Calculated properties

Crystal  Symmetry  System  experimental value  Method  Remark  Result
Gd,Sc-codoped polar orthorhombic (Pca2_1) HfO2 with Gd on 3.12% and Sc on 3.12% of the cation sites and compensating vacancies on 1.56% of the O sites  -  0 GPa, one Hf30GdScO63 quasirandom supercell, spatially uniform +P to −P switching, tetragonal pathway  -  HSE06 on r2SCAN+rVV10 geometries  4f levels left out  computed bandgap (at the transition state) 5.54 eV
t-ZrO2:Sc (P42/nmc) with 18.8% Sc on the cation sublattice and 4.69% charge-compensating V_O on the O sublattice  -  zero pressure, one Zr26Sc6O61 SQS  -  r2SCAN+rVV10  not checked against measurements  computed bandgap (counting any defect levels) 4.36 eV
layered hexagonal AlN alloyed with Gd (16.7% of the cation sublattice), flat layers imposed  -  ε_xx = ε_yy = 0% referred to the wurtzite phase's (0001) plane, one SQS realization, Al40Gd8N48  -  HSE06 on r2SCAN+rVV10 geometries  this method missed its lab check; 4f levels left out  computed bandgap (counting any defect levels) 3.16 eV
polar orthorhombic (Pca21) ZrO2 with Ga on 12.5% of the cation sites and compensating vacancies on 3.12% of the O sites  -  (111)-oriented film at +2% biaxial strain, single Zr28Ga4O62 special quasirandom structure  -  HSE06 on r2SCAN+rVV10 geometries  not checked against measurements; the polar phase is strongly distorted  computed bandgap (counting any defect levels) 5.18 eV
t-HfO2:Sb (P42/nmc) with 18.8% Sb on the cation sublattice and 4.69% charge-compensating V_O on the O sublattice  -  zero pressure, one Hf26Sb6O61 SQS  -  HSE06 hybrid DFT  not checked against measurements; the tetragonal cell is distorted, and is tetragonal only on average  computed bandgap (counting any defect levels) 4.37 eV
t-Hf0.5Zr0.5O2:Y (P42/nmc) with 6.25% Y on the cation sublattice and 1.56% charge-compensating V_O on the O sublattice  -  on a (001) polar-phase template at +3% epitaxial strain, in its own energetically favored orientation, one Hf15Zr15Y2O63 quasirandom configuration  -  HSE06 on r2SCAN+rVV10 geometries  not checked against measurements; the tetragonal cell is distorted, and is tetragonal only on average  computed bandgap (counting any defect levels) 5.81 eV
t-Hf0.5Zr0.5O2:Gd (P42/nmc) with 12.5% Gd on the cation sublattice and 3.12% charge-compensating V_O on the O sublattice  -  on a (001) polar-phase template at -2% epitaxial strain, in its own energetically favored orientation, one Hf14Zr14Gd4O62 quasirandom configuration  -  HSE06 on r2SCAN+rVV10 geometries  not checked against measurements; the tetragonal cell is distorted, and is tetragonal only on average; nearer to cubic than to tetragonal; 4f levels left out  computed bandgap (counting any defect levels) 5.50 eV
layered hexagonal Al0.83Sc0.17N alloyed with Lu (12.5% of the cation sublattice), flat layers imposed  -  zero pressure, one Al34Sc8Lu6N48 SQS  -  HSE06 on r2SCAN+rVV10 geometries  this method missed its lab check  computed bandgap (counting any defect levels) 2.98 eV
5-layer stack of WS2 in AbA CaC AbA CaC AcA stacking  -  site letters run upward through the stack, cations lowercase and anions uppercase  -  rev-vdW-DF2 with spin-orbit coupling  not checked against measurements  computed bandgap 0.96 eV
polar orthorhombic (Pca21) Hf0.5Zr0.5O2 with La on 6.25% of the cation sites and compensating vacancies on 1.56% of the O sites  -  (001)-oriented film at 0% biaxial strain, single Hf15Zr15La2O63 special quasirandom structure  -  HSE06 on r2SCAN+rVV10 geometries  not checked against measurements  computed bandgap (counting any defect levels) 5.00 eV
zincblende CuCl  F-43m  -  band gap = 3.4 eV (zincblende)  optB88-vdW//rev-vdW-DF2  has imaginary modes; on a k-mesh that can miss the band edges  computed bandgap 0.60 eV
magnesium and tantalum co-doped AlN, hexagonal BN-like polymorph with planarity enforced, 33.3% and 16.7% of cation sites respectively  -  zero pressure, one Al24Mg16Ta8N48 SQS  -  DFT (PBEsol)  the same calculation in HSE06 missed its lab check  computed bandgap (counting any defect levels) 1.29 eV